DFT results

Task: estimate the DFT-HSE06 result for Pd in an interstitial position (Pd_i) in orthorhombic GeSe (remark: a lower state may be missing; a charge may not be stable; a further charge may be stable; this method missed its lab check).
Answer: maximum stable charge state, q_max 2 e

Task: estimate the r²SCAN+rVV10 with HSE06 band edges result for Nb incorporated on the Bi sublattice (Nb_Bi) in BiSbTe3 in P2/m (an ordered alloy) (remark: a charge may not be stable; a further charge may be stable; this method missed its lab check).
Answer: maximum stable charge state, q_max 2 e and minimum stable charge state -1 e